Calculated properties

RbTlIn2I2Cl2 in P2/m by LDA (remark: doubtful: it includes the strain energy of another functional's geometry) -> formation energy from the elements -1.0 eV per atom